Simulation summary

compound; case; theory; remark; excess s-electron population in the atomic sphere over that of the same atom in the absence of the defect
amorphous Ga2O3; "Ga atom (with a share of the trapped electrons; neighbours O at 1.88, 1.91 and 1.94 Å; nearest metal Ga at 2.50 Å; 1.63 Å from the defect) at an O vacancy (charge 0; the missing O was bonded to 3 Ga; nearest metals Ga at 1.5 Å, Ga at 1.6 Å, Ga at 2.1 Å, Ga at 3.2 Å and Ga at 3.4 Å)"; r2SCAN meta-GGA; a learned potential made the glass; 0.07
amorphous In-Ga-O with In:Ga = 1:2; "In atom (with a share of the trapped electrons; neighbours O at 2.09, 2.18, 2.19 and 2.33 Å; nearest metal Ga at 2.96 Å; 1.95 Å from the defect) at an O vacancy (charge 0; the missing O was bonded to 3 In and 1 Ga; nearest metals Ga at 1.8 Å, In at 2.0 Å, In at 2.0 Å, In at 2.8 Å and In at 3.6 Å)"; r2SCAN meta-GGA; a learned potential made the glass; 0.08
amorphous In-Zn-O with In:Zn = 1:5; "Zn atom (with a share of the trapped electrons; neighbours O at 1.94, 1.95 and 2.07 Å; nearest metal Zn at 2.42 Å; 4.34 Å from the defect) at interstitial H (charge -1; as a hydroxyl; nearest metals Zn at 2.4 Å, Zn at 2.4 Å, In at 2.6 Å, Zn at 2.7 Å and In at 2.9 Å)"; r2SCAN meta-GGA; "a learned potential made the glass; it may ionize in a larger cell; metals trap two of the electrons, and in HSE06 such forms are almost never as stable as charge +1"; 0.05
a-In–Ga–Zn–O with cation ratio In:Ga:Zn = 2:1:3; "In atom (with a share of the trapped electrons; neighbours O at 2.09, 2.22, 2.26, 2.45 and 2.47 Å; nearest metal Zn at 2.65 Å; 5.4 Å from the defect) at an O vacancy holding one H (charge -1; as H on metal; the missing O was bonded to 1 Ga and 3 Zn; nearest metals Ga at 1.8 Å, Zn at 1.9 Å, Zn at 2.5 Å, Zn at 2.9 Å and Zn at 3.3 Å)"; r2SCAN meta-GGA; "a learned potential made the glass; it may ionize in a larger cell; metals trap two of the electrons, and in HSE06 such forms are almost never as stable as charge +1"; 0.14
a-In–Ga–Zn–O with cation ratio In:Ga:Zn = 2:1:1; "In atom (with a share of the trapped electrons; neighbours O at 2.08, 2.15 and 2.18 Å; nearest metal In at 2.85 Å; 2.3 Å from the defect) at an O vacancy holding one H (charge -1; as H on metal; the missing O was bonded to 1 In and 2 Ga; nearest metals Ga at 1.9 Å, Ga at 2.0 Å, In at 2.3 Å, In at 3.0 Å and Zn at 3.5 Å)"; r2SCAN meta-GGA; "a learned potential made the glass; it may ionize in a larger cell; metals trap two of the electrons, and in HSE06 such forms are almost never as stable as charge +1"; 0.19
a-In–Ga–Zn–O with cation ratio In:Ga:Zn = 3:2:1; "In atom (with a share of the trapped electrons; neighbours O at 2.12, 2.12, 2.17 and 2.45 Å; nearest metal In at 2.90 Å; 1.69 Å from the defect) at an O vacancy with one H 2.8 Å away (charge -1; as H on metal; the missing O was bonded to 4 In; the metals nearest to the vacant site are In at 1.7 Å, In at 2.0 Å, In at 2.2 Å, In at 2.4 Å and Ga at 3.4 Å)"; r2SCAN meta-GGA; "a learned potential made the glass; it may ionize in a larger cell; metals trap two of the electrons, and in HSE06 such forms are almost never as stable as charge +1"; 0.14
low-density a-InGaZnO4 (ρ = 5.53 g/cm³); "In atom (with a share of the trapped electrons; neighbours O at 2.18, 2.20, 2.29, 2.33 and 2.41 Å; nearest metal In at 3.11 Å; 1.89 Å from the defect) at an O vacancy with one H 2.6 Å away (charge -1; as H on metal; the missing O was bonded to 2 In and 1 Zn; the metals nearest to the vacant site are In at 1.5 Å, In at 1.9 Å, Zn at 3.3 Å, Zn at 3.4 Å and Zn at 3.5 Å)"; r2SCAN meta-GGA; "a learned potential made the glass; the structure isn't a minimum in HSE06; metals trap two of the electrons, and in HSE06 such forms are almost never as stable as charge +1"; 0.07